Simulation summary

According to GGA-PBE, a tetragonal Co2NiAl(100) slab (I4/mmm) (3.6 Å thick layer) has a vacuum work function of 4.46 eV. According to GGA-PBE, a (010) thin film of TaMo (~14 Å thick ({110} of the parent cubic lattice), outermost Ta replaced by Ti) has a vacuum work function of 4.38 eV. At the r2SCAN+D4 level, the (0001) surface of Ag2In3 (P-3m1) (5.8 Å film) (remark: doubtful) shows a vacuum work function of 4.12 eV. According to PBE+D3(BJ), a (001) slab of monoclinic CuP2 (copper diphosphide) (P21/c) (3.5 Å thick layer) has a vacuum work function of 5.02 eV. At the LDA level, a two-dimensional structure of monoclinic TiSn2S4Se2 (Cm) (2-layer slab) (remark: doubtful) shows a vacuum work function of 6.07 eV. According to GGA-PBE, an orthorhombic TiMoGe2Si2(110) slab (F222) (4.2 Å thick layer) has a vacuum work function of 4.61 eV. According to r2SCAN+rVV10, the (110) surface of GdC2 (I4/mmm) (10.4 Å film) (remark: not the ground state) has a vacuum work function of 2.58 eV. At the LDA level, an orthorhombic IrPtSi2(100) slab (Pmn21) (3.5 Å thick layer) shows a vacuum work function of 4.82 eV. At the GGA-PBE level, a rocksalt zirconium nitride(110) slab (8.1 Å thick layer) shows a vacuum work function of 2.90 eV. In experiments on ZrN (Fm-3m), the work function is 3.9 eV. According to r²SCAN, the (100) surface of Ni2Cu5 (C2/m) (8.2 Å film) has a vacuum work function of 4.60 eV. According to LDA, the (110) surface of CuSnP2 (I-42d) (7.9 Å film) has a vacuum work function of 5.19 eV. According to GGA-PBEsol, a rhombohedral CuAl3(11-20) slab (R-3m) (7.1 Å thick layer) has a vacuum work function of 3.96 eV. At the GGA-PBE level, the (010) surface of CaZrSi2 (Amm2) (6.1 Å film) shows a vacuum work function of 3.70 eV. At the LDA level, a monoclinic NiCu4(100) slab (C2/m) (10.7 Å thick layer) shows a vacuum work function of 4.99 eV. At the PBE+D3(BJ) level, a sheet of Hf2ZrSe3Te3 (Cm) (2 layers) shows a vacuum work function of 4.93 eV. At the PBE+D3(BJ) level, a t-tellurium(0001) slab (7.9 Å thick layer) shows a vacuum work function of 4.48 eV. As measured, Te (hexagonal, P3121) has a work function of 4.95 eV.